DFT (LDA) gives LaAu5Zn (No. 119) a DOS within ~0.2 eV of E_F of 0.402 states/eV per atom.

WC predicts that Heusler Co2FeSn (No. 225) has a DOS within ~0.2 eV of E_F of 1.319 states/eV per atom, a mean carrier speed at the Fermi energy of 1.886 10⁵ m/s, a spin polarization near E_F of -72.52 % and a largest local magnetic moment (spin contribution) of 2.916 μ_B.